At the r2SCAN+U level, monoclinic O4VW (No. 7) shows a shear modulus of 58 GPa and a Young's modulus E of 156 GPa.
At the strained cells' stresses (r2SCAN) level, rhombohedral In7KS14Tl6 (No. 148) (temperature: 600, bands: hse06, carriers: electrons, doping: 19) shows a longitudinal elastic modulus (AMSET input) of 88 GPa.
At the DFT (r2SCAN) level, Y3AgCuAuTe6 (P3) (temperature: 300) shows a r2SCAN BTE lattice thermal conductivity along c at room temperature of 0.46 W m-1 K-1.
At the DFT (r2SCAN) level, monoclinic OSeSi (No. 14) shows an E_form of -1.69 eV atom⁻¹.
At the hybrid DFT (HSE06) level, monoclinic Hg3MoO4 (No. 13) shows a calculated band gap Eg of 1.31 eV.
According to phonons alone in PBEsol, with the spins held in order, at 300 K, Ni5Ir (C2/m) has a phonon-limited electron mean free path at room temperature of 8.7 nm and a phonon-limited electrical resistivity at room temperature of 14.24 uOhm cm.
According to Boltzmann equation in PET-MAD, on a structure that the potential relaxed and DFT didn't, rhombohedral Br3KSr (No. 161) (temperature: 300) has an average phonon linewidth-to-frequency ratio at room temperature from the Boltzmann transport equation with a machine-learned interatomic potential of 8.20 %.
At the hybrid DFT (HSE06) level, orthorhombic CaO6Pd3 (No. 65) shows a calculated min. direct gap of 1.24 eV.
According to DFT (r2SCAN), the (110) surface of Ni2BeAl (Fm-3m) (no spin) has a surface energy of 1.99 J m⁻².
At the DFT (r2SCAN) level, tetragonal C2NbZr (No. 129) shows an E_form of -0.81 eV atom⁻¹.
At the r2SCAN+rVV10 level, orthorhombic ordered Mg0.75Cd0.25Sb2 (No. 21) (temperature: 300) shows a largest principal value of the r2SCAN BTE lattice thermal conductivity tensor at room temperature of 2.80 W m-1 K-1, a direction-averaged phonon thermal conductivity of the isotopically pure crystal at room temperature from the Boltzmann transport equation with r2SCAN of 2.20 W m-1 K-1, a phonon mean-free-path at a normalised accumulated thermal conductivity of 0.5 at room temperature (Peierls–Boltzmann equation, r²SCAN) of 54.9 nm, a lattice contribution to the thermal conductivity along a at room temperature (Boltzmann transport, r2SCAN functional) of 1.88 W m-1 K-1, a b-axis lattice thermal conductivity at room temperature from the Boltzmann transport equation with r2SCAN of 2.80 W m-1 K-1 and a r2SCAN BTE lattice thermal conductivity along c at room temperature of 1.87 W m-1 K-1.
According to phonons alone in r2SCAN, at 300 K, YSc2O4 (Cmcm) has a r2SCAN electron mean free path at room temperature of 5.9 nm.